[r2SCAN with HSE06's shift] amorphous Al64Zr27Si9 oxide (remark: a learned potential made the glass): calculated Tauc gap = 5.546 eV, refractive index at 633 nm = 1.831
[r2SCAN with HSE06's shift] amorphous HfO2-GeO2 (molar ratio 92:8) (remark: a learned potential made the glass): calculated Tauc gap = 5.421 eV, refractive index at 633 nm = 2.079